{"formula": "monoclinic VSnS3Se", "sg": "Cm", "xc": "LDA", "magnetic moment per atom [μB/atom]": 0.1}
{"formula": "rhombohedral RbO3Cl", "sg": "R3m", "case": "neutral missing Cl atom (VCl), 35-atom cell", "xc": "PBE", "mean outward relaxation of the nearest neighbours around the defect [Å]": -0.439, "maximum host-atom displacement Δr_max [Å]": 1.240}
{"formula": "1T-HfSe2", "sg": "P-3m1", "case": "atomically thin sheet, 2 layers", "xc": "LDA", "energy of cleavage [J m-2]": 0.2}
{"formula": "alpha-quartz SiO2", "sg": "P3121", "case": "B dopant on a Si site (BSi), 1 in 9", "xc": "PBE", "a-axis lattice constant [Å]": 4.986, "unit-cell parameter c [Å]": 5.445, "average distance from the impurity site to the 4 nearest atoms [Å]": 1.471, "volumetric strain based on volume per atom [%]": -3.190}